BeSnP2 (space group Pna21) | DD-r2SCANH with spin-orbit coupling | offset of the lowest direct gap above the band gap computed with DD-r²SCANH 0.11 eV
monoclinic TlSb3S5 (space group P2_1/c, #14), (10-1) surface plane | r2SCAN+rVV10 | surface formation energy 0.28 J/m2